Simulation summary

Formula, System, Functional, Remark, Result
vacuum-separated ZrO2 (100) slab containing 6 cation planes and constructed from the non-centrosymmetric orthorhombic structure (space group Pca2_1), "clean 1×2 slab, polar direction c, 1 V_O and 1 substitutional Ba on Zr sites per 51 Å² cell, dopants in cation layer 1 (surface)", r2SCAN+rVV10, not checked against measurements; the doped film is only metastable, "layer-resolved mean bond-vector change on doping, cation layer 1 from the dopant side 0.69 Å; layer-resolved mean bond-vector change on doping, cation layer 2 from the dopant side 0.25 Å; layer-resolved mean bond-vector change on doping, cation layer 3 from the dopant side 0.07 Å; layer-resolved mean bond-vector change on doping, cation layer 4 from the dopant side 0.03 Å; layer-resolved mean bond-vector change on doping, cation layer 5 from the dopant side 0.02 Å; layer-resolved mean bond-vector change on doping, cation layer 6 from the dopant side 0.01 Å"
unsupported (001) nanosheet comprising 6 cationic layers of m-Hf0.5Zr0.5O2 (P21/c), "Hf and Zr in alternate planes, 2×1 cell, bare, doped with 1 Si for Hf per 53 Å² cell, dopants in the second cation layer at the face with the lower vacuum level before doping", r2SCAN+rVV10, not checked against measurements, "mean change on doping in the bond vectors of cation layer 1, counted from the face with the higher vacuum level before doping 0.03 Å; mean change on doping in the bond vectors of cation layer 2, counted from the face with the higher vacuum level before doping 0.05 Å; mean change on doping in the bond vectors of cation layer 3, counted from the face with the higher vacuum level before doping 0.09 Å; mean change on doping in the bond vectors of cation layer 4, counted from the face with the higher vacuum level before doping 0.20 Å; mean change on doping in the bond vectors of cation layer 5, counted from the face with the higher vacuum level before doping 0.36 Å; mean change on doping in the bond vectors of cation layer 6, counted from the face with the higher vacuum level before doping 0.33 Å"
free-standing (001) slab of antipolar orthorhombic (Pbca) Hf0.5Zr0.5O2 with 6 cation layers, "Miller indices for a 10.0 × 5.2 × 5.1 Å cell, alternate Hf and Zr planes, bare, 2 Y_Hf and 1 V_O per 53 Å² of cell area, dopants placed mid-slab", r2SCAN+rVV10, not checked against measurements, "mean Δ bond vector, doped vs undoped, cation layer 1 from the surface, symmetrized over both faces 0.22 Å; mean Δ bond vector, doped vs undoped, cation layer 2 from the surface, symmetrized over both faces 0.20 Å; mean Δ bond vector, doped vs undoped, cation layer 3 from the surface, symmetrized over both faces 0.28 Å"
freestanding (101)-oriented tetragonal Hf0.5Zr0.5O2 (P42/nmc) thin film with a thickness of 6 cation layers, "indexed on a 3.6 × 3.6 × 5.2 Å cell, Hf and Zr in alternate planes, with 2 H2O taken up on each face, doped with 2 N for O and 1 O vacancy per 45 Å² cell, dopants in the middle layers", r2SCAN+rVV10, not checked against measurements; sensitive to the arrangement of H, "mean change on doping in the bond vectors of cation layer 1, counted from the face with the higher vacuum level before doping 0.20 Å; mean change on doping in the bond vectors of cation layer 2, counted from the face with the higher vacuum level before doping 0.43 Å; mean change on doping in the bond vectors of cation layer 3, counted from the face with the higher vacuum level before doping 0.44 Å; mean change on doping in the bond vectors of cation layer 4, counted from the face with the higher vacuum level before doping 0.10 Å; mean change on doping in the bond vectors of cation layer 5, counted from the face with the higher vacuum level before doping 0.03 Å; mean change on doping in the bond vectors of cation layer 6, counted from the face with the higher vacuum level before doping 0.01 Å"
a free-standing (100) film of 6 cation layers cut from polar orthorhombic (Pca21) HfO2, "polar axis c, 1×2 cell, bare, doped with 1 La for Hf and 1 interstitial H per 51 Å² cell, dopants in the middle layers", r2SCAN+rVV10, not checked against measurements; the doped film is only metastable, "mean Δ bond vector, doped vs undoped, cation layer 1 from the surface, symmetrized over both faces 0.10 Å; mean Δ bond vector, doped vs undoped, cation layer 2 from the surface, symmetrized over both faces 0.15 Å; mean Δ bond vector, doped vs undoped, cation layer 3 from the surface, symmetrized over both faces 0.18 Å"
a free-standing (101) film of 6 cation layers cut from tetragonal (P42/nmc) ZrO2, "indexed on a 3.6 × 3.6 × 5.2 Å cell, with 2 H2O taken up on each face, doped with 2 Al for Zr and 1 O vacancy per 45 Å² cell, dopants in the second cation layer", r2SCAN+rVV10, not checked against measurements; includes a lasting rearrangement of the host, "layer-resolved mean bond-vector change on doping, cation layer 1 from the dopant side 0.93 Å; layer-resolved mean bond-vector change on doping, cation layer 2 from the dopant side 0.62 Å; layer-resolved mean bond-vector change on doping, cation layer 3 from the dopant side 0.15 Å; layer-resolved mean bond-vector change on doping, cation layer 4 from the dopant side 0.03 Å; layer-resolved mean bond-vector change on doping, cation layer 5 from the dopant side 0.02 Å; layer-resolved mean bond-vector change on doping, cation layer 6 from the dopant side 0.03 Å"
vacuum-separated ZrO2 (010) slab containing 6 cation planes and constructed from the non-centrosymmetric orthorhombic structure (space group Pca2_1), "polar axis c, 2×1 cell, bare, 1 Ti for Zr per 54 Å² cell, dopants in the outermost cation layer", r2SCAN+rVV10, not checked against measurements, "layer-resolved mean bond-vector change on doping, cation layer 1 from the dopant side 0.12 Å; layer-resolved mean bond-vector change on doping, cation layer 2 from the dopant side 0.05 Å; layer-resolved mean bond-vector change on doping, cation layer 3 from the dopant side 0.01 Å; layer-resolved mean bond-vector change on doping, cation layer 4 from the dopant side 0.01 Å; layer-resolved mean bond-vector change on doping, cation layer 5 from the dopant side 0.00 Å; layer-resolved mean bond-vector change on doping, cation layer 6 from the dopant side 0.00 Å"
freestanding (101)-oriented tetragonal HfO2 (P42/nmc) thin film with a thickness of 6 cation layers, "indexed to 3.6 Å × 3.6 Å × 5.2 Å, uncovered surfaces, 1 Si for Hf per 45 Å² of cell area, dopants in the subsurface cation layer", r2SCAN+rVV10, not checked against measurements, "layer-resolved mean bond-vector change on doping, cation layer 1 from the dopant side 0.44 Å; layer-resolved mean bond-vector change on doping, cation layer 2 from the dopant side 0.34 Å; layer-resolved mean bond-vector change on doping, cation layer 3 from the dopant side 0.18 Å; layer-resolved mean bond-vector change on doping, cation layer 4 from the dopant side 0.07 Å; layer-resolved mean bond-vector change on doping, cation layer 5 from the dopant side 0.03 Å; layer-resolved mean bond-vector change on doping, cation layer 6 from the dopant side 0.02 Å"
unsupported (111) thin film of fluorite-structured CeO2 (Fm-3m) with 6 cation layers, "1×2, no adsorbates, 2 La_Ce + 1 V_O / 102 Å², dopants mid-film", r2SCAN+rVV10, not checked against measurements, "mean Δ bond vector, doped vs undoped, cation layer 1 from the surface, symmetrized over both faces 0.01 Å; mean Δ bond vector, doped vs undoped, cation layer 2 from the surface, symmetrized over both faces 0.04 Å; mean Δ bond vector, doped vs undoped, cation layer 3 from the surface, symmetrized over both faces 0.18 Å"